Computed values

an O vacancy near the o-Hf0.5Zr0.5O2(100)/a-SiO2 interface (0.3 Å into the orthorhombic Hf0.5Zr0.5O2 from interface 1, at a site bonded to 1 Hf + 1 Si + 1 Zr) was studied in HSE06 hybrid DFT (remark: one site in one model; this method missed its lab check), where its isotropic 91Zr hyperfine splitting constant of the atom bearing the most spin density, in the +1 charge state equals -131.0 MHz.